First-principles data

- an S vacancy with added O near the interface of amorphous SiO2 on monolayer MoS2, 1.5 Å into the monolayer MoS2 from interface 1: r2SCAN+rVV10 (remark: one site in one model; not checked against measurements) binding energy of O relative to a free O atom (positive if bound), charge state 0 before and after binding 7.14 eV, O binding energy vs. the free atom, positive when bound, E_F at the 1L-MoS₂ VBM 7.14 eV, passivation energy relative to a free O atom (positive for binding), mid-gap Fermi level of monolayer MoS₂ 7.14 eV
- a Ge dangling bond (backed by two Si and one Ge) with added O near the interface of SiO2 on relaxed Si0.5Ge0.5(001), 0.9 Å into the Si0.5Ge0.5 from interface 1: r2SCAN (remark: one site in one model; the site was built around H, so may be tight; a lower structure may be missing; the passivant also bonds to other atoms; its rebonding leaves an atom further out short of a bond; not checked against measurements) binding energy of O relative to a free O atom (positive if bound), charge state 0 before and after binding 6.36 eV, binding energy of O relative to a free O atom (positive if bound), charge state -1 before and after binding 5.89 eV, energy cost of removing the bound O as a free atom with the Fermi energy at the valence band edge E_v of Si₀.₅Ge₀.₅ 6.36 eV, BE w.r.t. free O atom (positive = bound, midgap E_F in Si₀.₅Ge₀.₅) 6.15 eV, oxygen binding energy referenced to the isolated atom in the n-type limit (Fermi energy at the CBM of Si₀.₅Ge₀.₅, positive if favorable) 5.89 eV